Computed values

LuLaO3 in P21/m, no. 11, (010) surface, 7.5 Å film by PBE (remark: doubtful: the cells may differ in a second way, such as a distortion that only some of them made, so their differences needn't come from the stated change) -> theoretical energy gap 2.76 eV; vs experimental value: bulk LuLaO3 (perovskite, Pnma): optical gap = 5.6 eV